hexagonal gallium(III) nitride, indium substituting for gallium complexed with a gallium self-interstitial (In_Ga–Ga_i) | HSE06 (remark: the host may rearrange around In_Ga–Ga_i(-1)) | metastable (0/-) charge transition level above the VBM 2.92 eV | metastable (0/-) charge transition level below the CBM 0.28 eV
ordered Ga0.125Al0.875N (Cm), nitrogen-on-gallium antisite defect (NGa) | r2SCAN with HSE06 band edges | PL FWHM (300 K, hole capture, initial charge -1) 0.64 eV
Ta6C3N (R3), neutral vacancy on the tantalum sublattice (VTa), 9b site (0.01, 0.67, 0.17), under Ta-rich conditions | r²SCAN | defect formation energy without geometry optimisation 4.24 eV | change in total magnetic moment 0.0 Bohr magnetons
AgAuBr2Cl2 (C2/c) | r2SCAN+rVV10 | volume 26 Å^3/atom
CuAlGeS4 (I-4), gallium substituting for germanium (GaGe) | HSE06 (remark: further charges may be stable) | (0/-) charge transition level above the VBM 0.52 eV | (0/-) charge transition level below the CBM 2.45 eV
o-hafnia (Pca2_1), vacancy on the hafnium sublattice complexed with a vacancy on the oxygen sublattice (VHf–VO) | r²SCAN (remark: v_Hf–v_O(-6) may not be converged) | metastable (5-/6-) charge transition level above the VBM 4.87 eV
C2H7GdO8S (P-1), (01-1) slab, terminated by O over H, from the bulk band edges | HSE06 | ionization potential 8.5 eV
ordered MgTe0.25Se0.75 (R3m), (11-20) slab, terminated by Mg4TeSe3 over Mg4TeSe3, from the bulk band edges | HSE06 | E_vac − E_CBM 3.4 eV
orthorhombic dimolybdenum carbide, dilute Cu impurity | r²SCAN (remark: it replaces Mo; with a chemical potential of -0.08 eV for the replaced atom) | solution energy E_sol (elemental solute reference) 1.55 eV
orthorhombic Sr2ScGaO5, silicon substituting for gallium (SiGa) | r2SCAN with HSE06 band edges | number of unpaired electrons per defect of charge +1 0.00 | number of unpaired electrons per defect of charge 0 1
SrTe3O8 (P42/m), C on O's site, site 8k at 0.19 0.59 0.19 | r2SCAN with HSE06 band edges (remark: further charges may be stable) | (4+/3+) charge transition level above the VBM 0.74 eV | (4+/3+) charge transition level below the CBM 2.98 eV | (3+/2+) charge transition level above the VBM 1.02 eV | (3+/2+) charge transition level below the CBM 2.70 eV | (2+/+) charge transition level above the VBM 2.20 eV | (2+/+) charge transition level below the CBM 1.52 eV
Cu2SiTe3 (Imm2), (011) slab, terminated by Te over Si | r2SCAN+rVV10 | work function 5.3 eV
TaNb11 (Immm), (011) slab, terminated by Nb over Nb, Nb, Nb, Nb, Nb and Ta | r²SCAN | work function 3.8 eV
YICl (C2/m) | r2SCAN+rVV10 | energy cost of exfoliation per unit area (ΔE_exf) 13.5 meV Å⁻² | E_exfoliation 60 meV/atom | IE (monolayer) 4.27 eV
Sc4GeS2 (Cmcm), (130) slab, terminated by ScGe over 2 Sc | r²SCAN | change in distance of the outermost Ge atoms from the slab midplane on relaxation 0.06 Å | change in distance of the outermost Sc atoms from the slab midplane on relaxation -0.28 Å
Ba3Sc2O6 (I4/mmm), (103) slab, terminated by Ba over 2 O, from the bulk band edges | r²SCAN | ionization potential 3.3 eV
gallium vanadate (C2/m), vacancy on the gallium sublattice (v_Ga) | r2SCAN with HSE06 band edges (remark: further charges may be stable) | emission FWHM at 300 K for electron capture in charge state +1 0.69 eV
Suzuki phase Na6CdCl8, vacancy on the sodium sublattice (VNa) | r2SCAN with HSE06 band edges (remark: further charges may be stable) | (0/-) charge transition level above the VBM 1.69 eV | (0/-) charge transition level below the CBM 3.91 eV
chalcopyrite In0.5Ga0.5P (I-42d), vacancy on the indium sublattice (VIn) | r2SCAN with HSE06 band edges | (3+/+) charge transition level above the VBM 0.37 eV | (3+/+) charge transition level below the CBM 1.59 eV | (2-/3-) charge transition level above the VBM 1.22 eV | (2-/3-) charge transition level below the CBM 0.75 eV
ordered Mg0.25Hg0.25Cd0.5S (I-42m), (001) slab, terminated by half a layer of Cd over 2 S | r2SCAN+rVV10 | half the trace of the surface stress tensor (tensile positive) -0.1 N/m
BaLaAgSe2S (Cmcm), vacancy on the silver sublattice (VAg) | r2SCAN+rVV10 with HSE06 band edges (remark: further charges may be stable) | (+/-) charge transition level above the VBM 0.43 eV | (+/-) charge transition level below the CBM 1.88 eV
TiSi2O6 (C2/c), silicon-on-titanium antisite defect (SiTi), optimal growth conditions for forming the defect | r2SCAN with HSE06 band edges | midgap formation energy 1.37 eV
Sr2Sn (Pnma), (100) slab, terminated by Sr over Sr, from the bulk band edges | HSE06 | ionization potential 2.3 eV
Te2SO7 (Pmn21), (110) surface, ending in 2 O over O | r2SCAN+rVV10 | surface energy γ 0.5 J m-2